DFT results

We ran HSE06-D3(BJ)//r2SCAN+rVV10 on the reaction O-SiH3* + H2Se → O-SiH2(SeH)* + H2 (co-reactant's ligand exchange; following O-H* + SiH3(NiPr2) → O-SiH3* + HNiPr2; the grafted Si is bonded to one O of the surface) on α-cristobalite SiO₂(101) with a single-silanol density of 4.9 nm⁻² (simulation box cross-sectional area: 1.63 nm2) (remark: not checked against measurements) and found that its adsorption energy before reaction (negative if bound) is -0.47 eV, its reaction energy (from the separated reactants to the separated products) is -0.76 eV, its reaction energy (from the separated reactants to the separated products, at the best site found) is -0.83 eV, its reaction energy (from the separated reactants to the adsorbed products, before desorption) is -0.87 eV and its desorption energy of the gaseous product is 0.11 eV. We ran ωB97M-V/SMD//B3LYP-D4 with no outer waters on the aqueous [Sn(C₃H₂O₄)₂(H₂O)₂] complex (octahedral, singlet, ligand bound by 4 carboxyl O; ligand, in any protonation state: malonate) and found that its HOMO energy is -10.429 eV, its LUMO energy (may be a diffuse state) is 0.105 eV, its continuum solvation energy is -276.4 kJ/mol and its dipole moment is 16.92 D. We ran LAK on r2SCAN geometries on an O atom (bonded to 3 Ga; 3.00 Å from the defect) at an O vacancy holding one H (charge +1; as H on metal; the missing O was bonded to 1 In and 2 Ga; nearest metals Ga at 1.9 Å, In at 2.3 Å, Ga at 2.5 Å, Ga at 2.8 Å and Ga at 3.5 Å) in amorphous In-Ga oxide (In:Ga = 1:2) (remark: such values missed their lab check; a learned potential made the glass) and found that its quadrupole coupling C_Q of ¹⁷O is 5.50 MHz. We ran rev-vdW-DF2//r2SCAN+rVV10 on the reaction I(g) → I(surface) on initially clean Si(111)-(2×2) adatom–rest-atom surface after adsorption of 2.6 I atoms per nm² (periodic surface cell, 1.53 nm² in area) (remark: r2SCAN+rVV10 missed its lab check on metals; a rebuilt layer, which a real surface needn't reach) and found that its mean reaction energy (from zero up to this coverage) is -3.01 eV. When the gas-phase insertion Pt(MeCp)(CH3)3 + GeH2 → Pt(GeH2CH3)(MeCp)(CH3)2 is calculated with ωB97X-D3(BJ), the Pt-C distance (reacting bond in the first reactant) is 2.05 Å, the Pt-C Mayer bond order (reacting bond in the first reactant) is 0.95 and the Hirshfeld charge on the Pt in the first reactant is 0.49 e. We ran rev-vdW-DF2 on the reaction Hf(CH3O)(MeCp)2(CH3)(NH2)* → Hf(CH3O)(MeCp)2(CH3)(NH)* + H* on Hf/N-terminated HfN(100) (remark: DFT didn't follow the whole path) and found that its N-H distance in the transition state (breaking bond) is 1.45 Å, its magnitude of the transition state's imaginary frequency (rigid slab) is 1257 cm-1, its net Bader charge on the adsorbate in the transition state is -1.14 e and its zero-point correction to the forward barrier is -0.24 eV. We ran DFT-r2SCAN on P grain-boundary diffusion in fcc Rh along the Σ5 (210)[001] symmetric tilt boundary (remark: this method missed its lab check) and found that its energy of the substitutional P above the most stable state of P there is 0.12 eV, its energy of the pair of substitutional P and a vacancy on Rh sites above the most stable state of P there is 1.21 eV and its energy of the P interstitial or interstitialcy above the most stable state of P there is 0.00 eV. We ran DFT-HSE06 on Sr on Zn's site in zinc-blende ZnS (F-43m) (remark: not converged with the cell's size; the host's gap may be too narrow) and found that its transition level above valence band (+1/0) is 0.16 eV and its transition level below conduction band (+1/0) is 3.22 eV. When an In atom (bonded to 6 O at 2.13 to 2.27 Å) in amorphous In-Ga-Zn oxide (In:Ga:Zn = 10:1:1) (defect-free, quenched sample 6) is calculated with HSE06 on r2SCAN geometries (remark: such values missed their lab check, which had only other elements; a learned potential made the glass), the quadrupole coupling C_Q of ¹¹⁵In is -135 MHz. When CH₂CHCHCH₂(ads) on Ir(100) is calculated with r2SCAN+rVV10//rev-vdW-DF2 (remark: the same calculation in rev-vdW-DF2 missed its lab check on binding energies), the harmonic free energy of adsorption at 10 Pa (200 °C) is -2.07 eV, the harmonic free energy of adsorption at 10 Pa (300 °C) is -1.78 eV and the harmonic free energy of adsorption at 10 Pa (400 °C) is -1.50 eV. When intact adsorbed Ru(EtCp)2 on amorphous HfO₂ with a surface fluorine density of 6.7 nm⁻² (θ = 0.84 nm⁻²) is calculated with r2SCAN on r2SCAN+rVV10 geometries (remark: one small patch, and a learned potential made the glass; the surface is metastable, as it has a lower form), the shift of the vacuum level by the adsorbate (relative to the adsorbate-free surface) is -0.71 eV. We ran DFT-r2SCAN on the complex formed by tungsten at the indium position and a vacancy on the zinc sublattice in indium gallium zinc oxide (InGaZnO₄) (P2/m) (cations ordered, In site, first shell of 6 O with mean distance 2.19 Å, m_tot = 0 μB at q = +1 and 1 μB at q = 0) (remark: one charge would lose its carrier to a band; such barriers missed their lab check, and real ones can be far lower) and found that its classical capture barrier from the configuration-coordinate curves (electron capture at charge +1) is 0.30 eV and its classical capture barrier from the configuration-coordinate curves (hole capture at charge 0) is 0.48 eV. When cobalt at the titanium position in tetragonal strontium titanium oxide (I4/mcm) (charge 0, spin 1/2, about C1 symmetry, nucleus: Ti with 6 O at 1.89 to 2.04 Å, 3.89 Å from the atom with the most spin) is calculated with DFT-HSE06 (remark: hardly checked against measurements for such a metal; some of the distortion may be the host's own), the principal ⁴⁷Ti hyperfine value (smallest in size) is 1.16 MHz, the principal ⁴⁷Ti hyperfine value (middle in size) is 1.18 MHz, the principal ⁴⁷Ti hyperfine value (largest in size) is 2.27 MHz and the core-polarization part of the isotropic ⁴⁷Ti hyperfine coupling is -0.02 MHz. We ran DD-PBE0 on HSE06 geometries on the complex formed by calcium at the yttrium position and nitrogen at the oxygen position in cubic yttrium(III) oxide (Ia-3) (charge +1, spin 1/2, on the Y site with 6 O at a mean 2.28 Å, about C1 symmetry, nucleus: Y with 5 O at 2.21 to 2.33 Å and 1 N at 2.61 Å, 2.61 Å from the atom with the most spin) and found that its net spin on the atom (in its Voronoi cell) is 0.015 electrons. When the reaction H2* → 2 H* on Si-terminated PtSi(011) (axes b < a < c) precovered with 15.8 Si per nm² (slab area 1.58 × 10⁻¹⁴ cm² per cell) is calculated with harmonic transition-state theory on rev-vdW-DF2 (remark: this method missed its lab check on clean surfaces' barriers; the surface itself rearranges; the layer rearranges into a lower form than its reference; an adsorbed state may be short-lived; the search may have missed a lower arrangement of the layer), the log10 of the backward rate constant in s⁻¹ (300 °C, per site at unit coverages) is -2.8. When the wet-etch step in which aqueous HF₂⁻ and NH₄⁺ together break the In-O bond of the In₂O₃ model In(OH)₂(H₂O)-OIn(OH)₂(H₂O) (3 extra explicit H2O, [preassociated etchant] = 1 M, via initial coordination of the entering group to the metal) is calculated with ωB97M-V/SMD//B3LYP-D4 (remark: this method missed its lab check; the change with temperature is unreliable; the metal has fewer neighbors than in many solids, so may react far more easily than its film; the metal may hold too few waters; ωB97M-V's barriers on metals are below measured ones; forms with a further bridge, which can be much lower, were left out), the Gibbs energy barrier at 80 °C (largest rise from the reactants or any minimum reached first, even off the path) is 63.5 kJ/mol and the log10 of the Eyring rate per bond in s⁻¹ (80 °C, 1 mol/L of preassociated etchant) is 3.5. When an O atom (bonded to C and Hf, and to Ru of the surface) of intact adsorbed Hf(MeCp)2Me(OMe) on Ru(0001) with one hcp-bound O atom per four top-layer Ru atoms (2×2 periodicity) (θ = 0.57 nm⁻²) is calculated with RPBE ΔSCF on r2SCAN+rVV10 geometries (remark: its lab check passed, but had no case like this; at best metastable, as a reacted form is lower), the core-level O 1s binding energy (from the Fermi level, calibrated to one measured line) is 530.68 eV. When a Ga atom (bonded to 4 O; 2.89 Å from the defect) at an O vacancy holding two H (charge 0; as two H on metals; the missing O was bonded to 1 In, 1 Ga and 1 Zn; nearest metals Ga at 1.7 Å, Zn at 2.1 Å, In at 2.3 Å, Ga at 3.3 Å and Ga at 3.7 Å) in a-In–Ga–Zn–O with cation ratio In:Ga:Zn = 1:4:1 is calculated with DFT-r2SCAN (remark: not checked against measurements; a learned potential made the glass; with the core hole its sign may differ), the initial-state Ga 1s binding-energy shift (relative to its element's mean in the defect-free film) is -0.08 eV and the initial-state Ga 1s binding-energy shift (relative to the same atom without the defect) is 0.18 eV. We ran r2SCAN+rVV10 + transition-state theory with a kT/h prefactor on OSi2≡Si• centre near the SiO₂ interface on Si(001) (model 3) (0.7 Å into the Si from interface 2, total charge 0, reaction: Si• + H2O → Si-OH + H) (remark: one path at one site in one model; the bonds that change differ from those named; the released atom ends up bonded, not free; only one step of a longer route, starting from an intermediate; not checked against measurements) and found that its log10 of the zero-point-corrected reverse rate per second (at 125 °C) is 2.4 and its log10 of the zero-point-corrected reverse rate per second (at 400 °C) is 6.9. When the reaction N(surface) + 3/2 F2(g) → 3 F(surface) + 1/2 N2(g) on GaN(10-10) whose top Ga and N atoms bear one F and one H respectively, with 3 F substituted for each of 4.1 N per nm² (periodic surface cell, 0.99 nm² in area) is calculated with HSE06//r2SCAN+rVV10 (remark: not checked against measurements), the mean reaction energy (from zero up to this coverage) is -8.73 eV. When the aqueous equilibrium [Fe(C6H4O2)(H2O)4] + C6H4O2²⁻ ⇌ [Fe(C6H4O2)2]²⁻ + 4 H2O (ligand, in any protonation state: catecholate) is calculated with ωB97M-V/SMD//B3LYP-D4 with no outer waters (remark: this method missed its lab check; the method's mean absolute error on like measurements is 9.3 log units), the log10 of the binding constant at 25 °C is 20.0 and the standard Gibbs energy of reaction at 25 °C is -114.3 kJ/mol. When the reaction Ti-O + CH3OH → Ti-OCH3 + H-O of one molecule with one Ti-O bond in amorphous TiO2 (at one 1.84 Å bond picked for a low transition state, with the attacked Ti bonded to 6 O, and the leaving O to 2 Ti at an angle of 101° to the bond, at the transition state) is calculated with r2SCAN+rVV10 (remark: a learned potential made the glass; other bonds change too), the imaginary wavenumber with the rest of the glass held still is 55 cm-1, the distance from the attacked Ti to the leaving O is 2.62 Å, the distance from the attacked Ti to the molecule's O is 2.05 Å, the distance from the molecule's O to the transferred H is 0.98 Å and the distance from the leaving O to the transferred H is 1.62 Å. When a C atom (in C3H9Si; bonded to 3 H and Si; one of 2 alike) of the adsorbed product of the step SiMe3(NMe2) → SiMe3* + NMe2* on uncovered (0001) face of rhenium (θ = 0.95 nm⁻²) is calculated with PBEsol ΔSCF on r2SCAN+rVV10 geometries (remark: not checked against measurements; the product may have lower forms), the core-level C 1s binding-energy shift (relative to C bonded to 3 H and Si in gaseous SiMe3(NMe2), after adding the adsorbate-free surface's work function) is -0.90 eV. When a zero-bias junction of FE ZrO₂(001) (Pca2_1) with Ti-terminated TiN(111) on both sides (8 cation planes thick, rock-salt TiN strained to fit the film, abrupt single-domain model, polarization counted from cubic fluorite, with 1/2 H added for each outermost cation at its top interface, polarized away from the top interface, planes counted from the interface that the polarization points away from) is calculated with r2SCAN+rVV10 (remark: not checked against measurements), the out-of-plane polar cation-anion offset in cation plane 2 is 0.25 Å, the out-of-plane polar cation-anion offset in cation plane 3 is 0.26 Å, the out-of-plane polar cation-anion offset in cation plane 4 is 0.26 Å, the out-of-plane polar cation-anion offset in cation plane 5 is 0.26 Å, the out-of-plane polar cation-anion offset in cation plane 6 is 0.25 Å and the out-of-plane polar cation-anion offset in cation plane 7 is 0.24 Å. When CH₃CCHC(CH₃)O* → CH₃C(O)CHCCH₂* + H*, Al/Cu-terminated η2-CuAl(001), axes b < c < a is calculated with optB88-vdW//rev-vdW-DF2 (remark: the same calculation in rev-vdW-DF2 missed its lab check), the activation barrier from the adsorbed reactant is 0.56 eV. When niobium at the gallium position in β-gallia (charge +1, spin 1/2, on the Ga site with 6 O at a mean 2.00 Å, about Cs symmetry, nucleus: O with 3 Ga at 1.88 to 2.08 Å and 1 Nb at 2.14 Å, 2.14 Å from the atom with the most spin, mean of 2 alike) is calculated with r2SCAN on HSE06 geometries, the quadrupole coupling eQVzz/h of ¹⁷O is -2.48 MHz and the net spin on the atom (in its Voronoi cell) is 0.034 electrons. We ran PBEsol on r2SCAN+rVV10 geometries on perovskite SrHfO3 with 1 Bi for Sr and 1 K for Sr in 8 formula units (lowest arrangement found, stress-free, space group Pm, pseudocubic axes a ≤ b ≤ c) (remark: not checked against measurements) and found that its mean Born effective charge of Sr along a is 2.45 e, its mean Born effective charge of Sr along b is 2.55 e, its mean Born effective charge of Sr along c is 2.59 e, its mean Born effective charge of Bi along a is 4.44 e, its mean Born effective charge of Bi along b is 4.70 e and its mean Born effective charge of Bi along c is 4.11 e. We ran DFT-HSE06 on silver at the niobium position in B-niobia (C2/c) (remark: a further charge may be stable) and found that its highest stable charge is 6 e and its lowest stable charge is -4 e. When a Ga atom (with a share of the trapped electrons; neighbours O at 1.96, 1.97, 2.00 and 2.05 Å; nearest metal Ga at 2.50 Å; 1.79 Å from the defect) at an O vacancy (charge 0; the missing O was bonded to 3 Ga; nearest metals Ga at 1.4 Å, Ga at 1.8 Å, Ga at 2.2 Å, Ga at 3.4 Å and Ga at 3.4 Å) in amorphous indium gallium oxide with an atomic In:Ga ratio of 1:5 is calculated with DFT-r2SCAN (remark: a learned potential made the glass), the gain of s electrons in the atom's sphere (relative to the same atom without the defect) is 0.09. We ran HSE06 on r2SCAN+rVV10 geometries on wurtzite Zn0.67Mg0.33O with Al on 12.5% of the cation sites and compensating vacancies on 6.25% of the cation sites (stress-free, one quasi-random Zn23Mg16Al6O48 cell, lowest unconstrained path found for polarization reversal in 48 formula units) (remark: not checked against measurements) and found that its switching barrier is 30.4 meV per formula unit. When the reaction Ti(N(CH3)2)3(Cp)* → Ti(cyclo[CCHCHCHCH])(N(CH3)2)3* + H* on Si-terminated C54-TiSi2(111) is calculated with rev-vdW-DF2, the C-H distance in the transition state (breaking bond) is 1.56 Å, the magnitude of the transition state's imaginary frequency (rigid slab) is 898 cm-1, the net Bader charge on the adsorbate in the transition state is -0.77 e and the zero-point correction to the forward barrier is -0.16 eV. When As on Te's site in zinc-blende CdTe (F-43m) (net spin 1 μB at charge 0 and 0 μB at charge -1) is calculated with HISS + one-dimensional multiphonon theory with HSE06 coupling (remark: one charge is never the lowest (negative U); other routes probably dominate; such values missed their lab check badly, and real capture can be far faster), the direct multiphonon capture cross-section at 300 K (electron capture at charge 0) is 3.5e-24 cm².